Calculated properties

crystal & system & method & remark & result \\
\hline
perovskite SrTiO$_3$:Ge (1 Ge_Ti per 4 f.u.) & P4/m symmetry, cell clamped at its zero-stress size and shape, pseudocubic a ≤ b ≤ c, single domain, T = 0 K & r²SCAN+rVV10 with PBEsol's Born charges and ε∞ & this method missed its lab check; omits the quantum motion that keeps real SrTiO3 non-polar & ε$_r$ along b between E = −1 and +1 MV/cm 111; field-induced polarization along b at 1 MV/cm 9.75 μC/cm2; energy storage density at 1 MV/cm along b 4.10 J/cm³ \\
perovskite SrTiO3 with 3 Zr for Ti in 8 formula units & one quasi-random cell, stress-free, space group P1, pseudocubic axes a ≤ b ≤ c, single domain at 0 K and fixed strain & DFT (PBEsol) & the same calculation in r2SCAN+rVV10 missed its lab check; seems to include a switch that may be irreversible; the cell is polar, so this may be a frozen ferroelectric's response; omits the quantum motion that keeps real SrTiO3 non-polar & dielectric constant along c between fields of ±1 MV/cm 135; field-induced polarization at 1 MV/cm along c (stiffer field polarity) 5.68 μC/cm2; capacitive energy density on charging to 1 MV/cm along +c or −c, whichever is dielectrically stiffer 2.79 J/cm³; field-induced polarization at 1 MV/cm along c (softer field polarity) 18.09 μC/cm2; energy stored per unit volume at 1 MV/cm with the field along c in the more easily polarised sense 6.28 J/cm³ \\
perovskite-phase CaHfO$_3$ & fully relaxed Pnma, axes a$_{pc}$ ≤ b$_{pc}$ ≤ c$_{pc}$, single-domain response at 0 K and constant strain & DFT (PBEsol) & not checked against measurements & dielectric constant along a between fields of ±1 MV/cm 40.8; dielectric polarisation induced along a by a 1 MV cm⁻¹ field 3.52 μC/cm2; stored energy density ∫E dP from 0 to 1 MV/cm along a 1.76 J/cm³ \\
coherent periodic TiO$_2$/HfO$_2$ multilayer in the anatase structure with (100)-oriented layers & 1 and 1 cation planes in turn, stress-free, space group P21/m, the ideal anatase cell's axes, single domain at 0 K and fixed strain & DFT (PBEsol) & the same calculation in r2SCAN+rVV10 missed its lab check & effective dielectric permittivity across the layers for a field swing of ±1 MV/cm 22.4; polarization change ΔP$_⊥$ under 1 MV/cm applied normal to the layers 1.90 μC/cm2; energy stored per unit volume at 1 MV/cm along the layer normal 0.95 J/cm³ \\
perovskite-phase SrHfO$_3$ & (110)-oriented film under -2% biaxial strain, Pnma phase, pseudocubic axes with a ≤ b, single domain, constant strain, T = 0 K & r²SCAN+rVV10 with PBEsol's Born charges and ε∞ & not checked against measurements & through-thickness large-signal dielectric constant κ for a ±1 MV/cm field swing 27.9; change in out-of-plane polarization from 0 to 1 MV/cm 2.38 μC/cm2; energy stored per unit volume at a through-thickness field of 1 MV/cm 1.20 J/cm³ \\
coherent, periodic (110) multilayer of perovskite-phase SrTiO$_3$ and CaTiO$_3$ & 1 and 1 cation planes in turn, stress-free, space group P42mc, pseudocubic axes a ≤ b, single domain at 0 K and fixed strain & r²SCAN+rVV10 with PBEsol's Born charges and ε∞ & this method missed its lab check; the cell is polar, so this may be a frozen ferroelectric's response; omits the quantum motion that keeps real SrTiO3 non-polar & effective dielectric permittivity across the layers for a field swing of ±1 MV/cm 135; polarization change ΔP$_⊥$ under 1 MV/cm applied normal to the layers 11.82 μC/cm2; energy stored per unit volume at 1 MV/cm along the layer normal 5.53 J/cm³ \\
perovskite (CaTiO$_3$)_8 containing 1 Ca-site La and 1 Ti-site Ga & single SQS cell clamped at its stress-free shape and volume, P1 space group, pseudocubic setting with a ≤ b ≤ c, one domain, T = 0 K & DFT (PBEsol) & the same calculation in r2SCAN+rVV10 missed its lab check; the cell is polar, so this may be a frozen ferroelectric's response; r2SCAN+rVV10 overestimates undoped CaTiO3's permittivity & ε$_r$ along b between E = −1 and +1 MV/cm 138; b-axis induced polarization at E = 1 MV/cm (stiffer bias polarity) 9.23 μC/cm2; energy-storage density W at E = 1 MV/cm (E ∥ b, stiffer polarity) 3.98 J/cm³; induced polarization ΔP at E = 1 MV/cm in the more polarizable sense of b 15.00 μC/cm2; energy storage density at 1 MV/cm along b, in the softer direction 5.38 J/cm³ \\
CaTiO$_3$ (perovskite, 8 f.u.) with N-for-O substitution (×2) and O vacancy (×1) & minimum-energy configuration among those sampled, fully optimized, P1 symmetry, a ≤ b ≤ c in pseudocubic notation, monodomain, clamped-cell response at 0 K & DFT-LDA & the same calculation in r2SCAN+rVV10 missed its lab check; the cell is polar, so this may be a frozen ferroelectric's response; r2SCAN+rVV10 overestimates undoped CaTiO3's permittivity & dielectric constant along c between fields of ±1 MV/cm 106; field-induced polarization at 1 MV/cm along c (stiffer field polarity) 8.70 μC/cm2; capacitive energy density on charging to 1 MV/cm along +c or −c, whichever is dielectrically stiffer 3.71 J/cm³; field-induced polarization at 1 MV/cm along c (softer field polarity) 9.86 μC/cm2; energy stored per unit volume at 1 MV/cm with the field along c in the more easily polarised sense 4.26 J/cm³ \\
Al/Mo co-substituted rutile TiO$_2$ (2 Al and 1 Mo per 8 f.u., each replacing one Ti) & clamped single-domain crystal at 0 K, lowest-energy atomic arrangement found, optimized at zero stress, space group Imm2, referred to ideal rutile axes a ≤ b & r²SCAN+rVV10 with PBEsol's Born charges and ε∞ & this method missed its lab check; the cell is polar, so this may be a frozen ferroelectric's response; undoped rutile TiO2 comes out much too soft & dielectric constant along c between fields of ±1 MV/cm 44.9; induced polarization along c at 1 MV/cm 3.89 μC/cm2; stored energy density at 1 MV/cm along the c axis 1.93 J/cm³ \\
perovskite SrGeO3 & stress-free, space group I4/mcm, pseudocubic axes a ≤ b ≤ c, single domain at 0 K and fixed strain & DFT (PBEsol) & not checked against measurements; its symmetry isn't settled; the gap is narrow, which makes responses unsure & dielectric constant along c between fields of ±1 MV/cm 23.4; induced polarization along c at 1 MV/cm 1.98 μC/cm2; stored energy density at 1 MV/cm along the c axis 0.99 J/cm³ \\
Ga/Sb co-substituted rutile TiO$_2$ (1 Ga and 1 Sb per 8 f.u., each replacing one Ti) & clamped single-domain crystal at 0 K, lowest-energy atomic arrangement found, optimized at zero stress, space group Imm2, referred to ideal rutile axes a ≤ b & DFT (PBEsol) & the same calculation in r2SCAN+rVV10 missed its lab check; the cell is polar, so this may be a frozen ferroelectric's response; undoped rutile TiO2 comes out much too soft & ε$_r$ along b between E = −1 and +1 MV/cm 147; field-induced polarization along b at 1 MV/cm 12.95 μC/cm2; energy storage density at 1 MV/cm along b 5.39 J/cm³ \\
rutile TiO$_2$ with 4 O replaced by F and 1 titanium vacancy in a supercell of 16 formula units & energetically most favorable arrangement found, no external stress, P1 space group, axes of the rutile parent cell with a ≤ b, single-domain fixed-cell response at 0 K & DFT (PBEsol) & the same calculation in r2SCAN+rVV10 missed its lab check; seems to include a switch that may be irreversible; the cell is polar, so this may be a frozen ferroelectric's response; undoped rutile TiO2 comes out much too soft & dielectric constant along c between fields of ±1 MV/cm 230; field-induced polarization at 1 MV/cm along c (stiffer field polarity) 16.49 μC/cm2; capacitive energy density on charging to 1 MV/cm along +c or −c, whichever is dielectrically stiffer 6.88 J/cm³; field-induced polarization at 1 MV/cm along c (softer field polarity) 24.01 μC/cm2; energy stored per unit volume at 1 MV/cm with the field along c in the more easily polarised sense 8.34 J/cm³ \\